First-principles data

Formula & Case & Functional & Density of states within about 0.2 eV of the Fermi energy [states/eV per atom] \\
\hline
HfSeTe & atomically thin sheet, two layers, turned 180°, Te over Hf & r2SCAN & 0.139 \\
TaS2 & sheet, two layers, parallel, S over S & LDA & 0.494 \\